First-principles data

cubic SZn, Ge on the Zn site, μ$_i$ = μ$_i$(pure element) for every species by rev-vdW-DF2 with HSE06 band edges (remark: not checked against measurements) -> defect formation enthalpy with the Fermi energy at midgap 2.28 eV, most stable charge state with the Fermi level at midgap 0.00 e
zircon-type O$_4$SiZr, P on the O site, μ$_i$ = μ$_i$(pure element) for every species by HSE06 (remark: not checked against measurements) -> defect formation enthalpy with the Fermi energy at midgap 8.31 eV, most stable charge state with the Fermi level at midgap 1 e, formation energy in the +5 charge state with the Fermi level at the valence band maximum -5.98 eV, formation energy in the +3 charge state with the Fermi level at the valence band maximum -0.65 eV, formation energy in the +1 charge state with the Fermi level at the valence band maximum 5.08 eV, formation energy in the 0 charge state with the Fermi level at the valence band maximum 8.59 eV
CuAu-ordered AlAs$_2$Ga (P$\bar{4}$m2), Rh on the Al site, ordered alloy, elemental reference states for all atomic chemical potentials by rev-vdW-DF2 with HSE06 band edges (remark: not checked against measurements) -> defect formation enthalpy with the Fermi energy at midgap 2.33 eV, most stable charge state with the Fermi level at midgap 0.00 e
C-type Dy$_2$O$_3$, Ag on the Dy site, Wyckoff 8a site with 6 O neighbours, mean distance 2.28 Å, chemical potentials set to the elemental phases by rev-vdW-DF2 with HSE06 band edges (remark: the guest's 4f shell is frozen; not checked against measurements) -> defect formation enthalpy with the Fermi energy at midgap 9.09 eV, most stable charge state with the Fermi level at midgap -2 e
Al$_3$InP$_4$ (P$\bar{4}$3m), Au on the In site, ordered alloy, elemental reference states for all atomic chemical potentials by HSE06 (remark: not checked against measurements) -> defect formation enthalpy with the Fermi energy at midgap 2.23 eV, most stable charge state with the Fermi level at midgap -1 e, formation energy in the +1 charge state with the Fermi level at the valence band maximum 2.27 eV, formation energy in the 0 charge state with the Fermi level at the valence band maximum 2.52 eV, formation energy in the -1 charge state with the Fermi level at the valence band maximum 3.43 eV, formation energy in the -2 charge state with the Fermi level at the valence band maximum 4.78 eV
AlInP$_2$ (P$\bar{4}$m2), interstitial Fe atom, μ$_i$ = μ$_i$(pure element) for every species by HSE06 (remark: a lower state may be missing; a hybrid suits this metal reservoir poorly; not checked against measurements) -> defect formation enthalpy with the Fermi energy at midgap 1.54 eV, most stable charge state with the Fermi level at midgap 1 e, formation energy in the +2 charge state with the Fermi level at the valence band maximum -0.35 eV, formation energy in the +1 charge state with the Fermi level at the valence band maximum 0.41 eV, formation energy in the 0 charge state with the Fermi level at the valence band maximum 2.36 eV
Ta3N5 (Cmcm), interstitial Pd, with the pure elements as reservoirs by r2SCAN with HSE06 band edges (remark: a lower state may be missing; not checked against measurements) -> defect formation enthalpy with the Fermi energy at midgap 0.92 eV, most stable charge state with the Fermi level at midgap 2 e
Al$_3$As$_4$In (P$\bar{4}$3m), Cd on the Al site, ordered alloy, elemental reference states for all atomic chemical potentials by r2SCAN with HSE06 band edges (remark: not checked against measurements) -> defect formation enthalpy with the Fermi energy at midgap 1.04 eV, most stable charge state with the Fermi level at midgap -1 e
rhombohedral FOY (R$\bar{3}$m), Rh on the Y site, μ$_i$ = μ$_i$(pure element) for every species by HSE06 (remark: a hybrid suits this metal reservoir poorly; not checked against measurements) -> defect formation enthalpy with the Fermi energy at midgap 9.22 eV, most stable charge state with the Fermi level at midgap -1 e, formation energy in the +3 charge state with the Fermi level at the valence band maximum 5.85 eV, formation energy in the +2 charge state with the Fermi level at the valence band maximum 6.00 eV, formation energy in the +1 charge state with the Fermi level at the valence band maximum 7.71 eV, formation energy in the 0 charge state with the Fermi level at the valence band maximum 9.83 eV
cubic AlSb, Bi on the Al site, μ$_i$ = μ$_i$(pure element) for every species by HSE06 (remark: not checked against measurements) -> defect formation enthalpy with the Fermi energy at midgap 1.91 eV, most stable charge state with the Fermi level at midgap 0.00 e, formation energy in the +2 charge state with the Fermi level at the valence band maximum 1.04 eV, formation energy in the +1 charge state with the Fermi level at the valence band maximum 1.23 eV, formation energy in the 0 charge state with the Fermi level at the valence band maximum 1.91 eV
rocksalt PbSe, Ru on the Pb site, μ$_i$ = μ$_i$(pure element) for every species by rev-vdW-DF2 with HSE06 band edges (remark: not checked against measurements) -> defect formation enthalpy with the Fermi energy at midgap 2.75 eV, most stable charge state with the Fermi level at midgap 1 e
YAG (Y3Al5O12) (Ia-3d), Sc on Y's site, with the pure elements as reservoirs by r2SCAN with HSE06 band edges (remark: not checked against measurements) -> defect formation enthalpy with the Fermi energy at midgap 0.72 eV, most stable charge state with the Fermi level at midgap 0.00 e